Simulation summary

Formula	Symmetry	Theory	Exfoliation energy [meV/Å^2]	E_exf per atom [meV per atom]	Exfoliation energy from a more stable stacking [meV/Å^2]	Monolayer DOS at E_F [per eV per atom]	Single-layer work function Φ [eV]
Ba3Ir	Cmmm, #65	r²SCAN+rVV10	29.0	201	33.7	1.02	2.41